Simulation summary

Crystal & Case & Method & Remark & Result \\
\hline
gaseous TaF5(C2H4) & - & PBE0-D3(BJ) & - & electric dipole moment 2.63 D; highest occupied molecular orbital (HOMO) energy -9.54 eV; calculated HOMO–LUMO gap 7.20 eV; zero-point vibrational energy (ZPVE) 170.3 kJ/mol; standard molar entropy S°_m(298 K) 430 J/(mol K); strongest IR band position (harmonic) 647 cm^-1 \\
bcc W(110) / D513 Ni2Al3(11-20) junction & stack given from the bottom upwards, 9:2 matched surface cells, coherency strain up to 1.6%, azimuthal misorientation 12° between successive crystals' close-packed rows & RPBE & the same calculation in r2SCAN missed its lab check; an idealized interface & work of adhesion between bottom W and top Ni$_2$Al$_3$ 3.35 J m-2 \\
beta-gallium(III) oxide & Li substitutional on Ga, gallium site having 4 oxygen neighbours, mean distance 1.84 Å, excess of spin-up over spin-down worth 3 μB at charge +1 and 2 μB at charge 0, charge 0 relaxed to a metastable form & DD-r2SCAN & the spin is unsure & mass-weighted structural difference ΔQ = (Σ m$_i$ ΔR_i²)^½ between charge states +1 and 0 2.43 amu^½ Å; largest atomic displacement between the +1 and 0 charge states 0.17 Å \\
an isolated pair of neutral Ge and Cd atoms & lowest electronic state found, relative to the separate atoms & scalar-relativistic ωB97M-V & not checked against measurements & E$_{int}$ at R = 2.4 Å -0.404 eV \\
Mo_i in amorphous Si$_2$N$_2$O & cell average, taking the minimum-energy configuration from each cell & r2SCAN meta-GGA & not checked against measurements; a learned potential made the glass; the guest binds to a flaw of the glass in some cells; inside a band & (3+/2+) level relative to the valence band maximum -0.36 eV \\
Si DB with Si_2O backbonding near the Al$_2$O$_3$/Si(001) interface & 0.6 Å into the Si from interface 2, the lower (001) face of Si against Al2O3, total charge +1, reaction: Si-H + H in a bond of the channel → bare Si + H2 & HISS & one path at one site in one model; the same calculation in HSE06 missed its lab check & activation barrier in the forward direction 1.17 eV; reverse barrier 0.91 eV; reaction energy 0.26 eV \\
amorphous Si3N4 with 4.3 NH2 and 4.3 NH per nm² & HfCl4 adsorbed on a full inhibitor layer of benzotriazole (bound by benzotriazole + NH2* → C6H4N3* + NH3; 3.4 per nm²), less one molecule per cell,, 1.16 nm² cell & transition-state theory on r2SCAN+rVV10 & not checked against measurements; one patch of a glass that a learned potential made; the slab has a lower form; with estimated vibrations & molecular desorption activation energy from the local Arrhenius slope at 250 °C 1.30 eV; log10 of the prefactor of molecular desorption in s⁻¹ at 250 °C 18.8; log10 of the rate constant for non-dissociative desorption in s⁻¹ at 150 °C 3.4; log10 of the rate constant for non-dissociative desorption in s⁻¹ at 250 °C 6.3; log10 of the rate constant for non-dissociative desorption in s⁻¹ at 350 °C 8.3 \\
initially bare monoclinic ZrO2(-111), after adsorbing 6.8 HCl per nm² & 1.33 nm² cell & r2SCAN+rVV10 & a rebuilt layer, which a real surface needn't reach & mean net atomic charge (Bader) of added Cl with 1 Zr neighbors -0.67 e; mean Cl-Zr bond length for added Cl bonded to 1 Zr 2.558 Å \\